Computed values

YbIn2O4 (C2/m) by PET-OMat-S (machine-learned potential) => shear modulus (Hill average) 39.07 GPa, Young's modulus (Hill average) 104.4 GPa, highest zone-centre vibration of the computed cell 536.5 cm⁻¹, Poisson's ratio (Hill average) 0.337, longitudinal speed of sound in a polycrystal 4.681 km/s, transverse speed of sound in a polycrystal 2.323 km/s
Ta4N5 (I4/m), -2% biaxial strain in the (100) plane by DFT-PBEsol => density of states within about 0.2 eV of the Fermi level 0.172 states/eV per atom, energy relative to the unstrained cell 22.28 meV/atom, mean in-plane stress, positive in tension -16.48 GPa
rhombohedral ordered WTe0.25S1.75 (#160) by r2SCAN+rVV10 => theoretical band gap 1.17 eV
Cu2InSeS2 (Cc) by DFT-PBEsol => volume 20.4 Å³ per atom
Fe4Co3Ni (Pmmm) by SCAN => density of states within about 0.2 eV of the Fermi level 0.752 states/eV per atom, spin polarisation near the Fermi level -64.92 %, largest spin moment on one atom 3.020 μB
tetragonal FeLiSe2 (#122) by DFT-HSE06 (remark: not the ground state; doubtful: it includes the strain energy of another functional's geometry) => formation energy -0.53 eV per atom
orthorhombic Pb2NiY (#63) by MACE-MPA-0 (machine-learned potential) => formation energy -0.16 eV per atom
tetragonal Ga2AgPSe2 (#119), +1% (001) biaxial strain by HSEsol => theoretical smallest direct gap 1.127 eV